Calculated properties

1. bare θ-TaN(0001), ending in Ta, surface Ta atom (bonded to 3 N, and to 2 F of the adsorbate; 0.1 Å above the adsorbate-free surface's top heavy atom) beside reacted MoF6 (split into F4Mo (on Ta) and 2 × F (on Ta)), coverage 1.12 per nm²: r2SCAN ΔSCF on r2SCAN+rVV10 geometries (remark: its lab check passed, but had no case like this; the surface is metastable, as it has a lower form; other products may be lower) ΔBE(Ta 4f7/2) vs. the substrate peak -0.24 eV, Ta 4f7/2 initial-state shift vs. the substrate line 0.13 eV, final-state (screening) contribution to the Ta 4f7/2 binding energy shift from the substrate line -0.37 eV